First-principles data

r²SCAN run on Sr₃Hg₂ [P4/mbm] finished: wavelength of the dip in reflectivity = 550 nm, reflectivity at the bottom of the spectral dip = 67 %
r²SCAN run on Y₄CoGa₁₂ [Im3̄m] finished: wavelength of the dip in reflectivity = 690 nm, reflectivity at the bottom of the spectral dip = 59 %